DFT results

Compound	Space group	System	Functional	Remark	Result
4H-SiC	-	S on the C site paired with an interstitial O atom, 4H polytype, charge 0, Cs symmetry, local vibrational mode: the highest of 2	r2SCAN	the structure may be metastable in r2SCAN; may lie within the host's longitudinal optical band	squared amplitude of the normalized mass-weighted eigenvector on a nearby C atom (larger value of 2 such atoms) 0.29; fractional contribution of the defect's oxygen atom to the kinetic energy of the mode 0.28; fraction of the mode's kinetic energy on a nearby C atom (smaller contribution of 2 such atoms) 0.27; angle of the mode eigenvector to the crystallographic c axis at the defect's oxygen atom 90 degrees
Si	-	substitutional Au atom paired with a substitutional B atom, charge +1, C3v symmetry, local vibrational mode: the only one, 2-fold degenerate	r2SCAN	-	fractional contribution of the defect's boron atom to the kinetic energy of the mode 0.75; fraction of the mode's kinetic energy on a Si atom 2.06 Å from the defect's B atom (largest fraction among 3 such atoms) 0.08; 2nd highest kinetic energy distribution (KED) fraction among the 3 silicon atoms 2.06 Å from the defect's boron 0.08; mode KE fraction on one Si at 2.06 Å from defect B (3rd highest of 3 values) 0.08
alpha-quartz SiO2	P3_221	C on the Si site paired with an interstitial Li atom, charge 0, C1 symmetry, local vibrational mode: the highest of 3, mainly a stretch of O-C	r2SCAN	-	squared amplitude of the normalised mass-weighted eigenvector on one O atom at a distance of 1.33 Å from the defect C 0.46; fractional contribution of the defect's carbon atom to the kinetic energy of the mode 0.38; angle of the mode eigenvector to the crystallographic c axis at the defect's carbon atom 51 degrees
GaN	-	Ge on the Ga site paired with Li on the Ga site, charge -1, Cs symmetry, local vibrational mode: the 4th highest of 8, mainly a stretch of N-Li, in a phonon gap	r2SCAN	-	squared amplitude of the normalised mass-weighted eigenvector on one N atom at a distance of 2.02 Å from the defect Li 0.32; fractional contribution of the defect's lithium atom to the kinetic energy of the mode 0.16; fraction of the mode's kinetic energy on an N atom 2.01 Å from the defect's Li (larger fraction of 2 such atoms) 0.14; mode kinetic energy fraction on N at 2.01 Å from the defect Li atom (lower value of 2 such neighbors) 0.12; fraction of the mode's kinetic energy on a nearby N atom 0.06; fraction of the mode's kinetic energy on a nearby Ga atom 0.02
m-HfO2	-	interstitial H atom paired with an interstitial H atom, charge 0, C1 symmetry, local vibrational mode: the 3rd highest of 4, a rattling of H2 mixed with its rotation, which is far from harmonic	r2SCAN	-	kinetic energy distribution (KED) fraction for one of the two H atoms in the defect 0.91; fractional contribution to the mode's kinetic energy from the defect's other hydrogen atom 0.07